Computed values

Q: What does r²SCAN give for orthorhombic Bi2 O5 Ti1 (No. 62)?
A: The G-modulus is 38 GPa and the Young's modulus is 92 GPa.

Task: estimate the r²SCAN result for hexagonal Be1 Si1 Sr1 (No. 194).
Answer: upshift of the highest-wavenumber Raman line at 1% compressive linear strain 19.2 cm^-1

Q: What does derived from the Bethe-Salpeter equation (on r2SCAN's bands, from G0W0's gap), with any spin-orbit correction give for monoclinic Ba4 Bi2 Nb1 O12 Y1 (No. 10) (gap: G0W0)?
A: The lowest bright exciton energy (incl. any SOC shift) is 2.36 eV.

Task: estimate the r²SCAN result for ZnAlGeN3 (C222).
Answer: theoretical density 5.20 g/cm^3, energy relative to the most stable decomposition products 35 meV atom⁻¹ and cohesive energy 4.60 eV per atom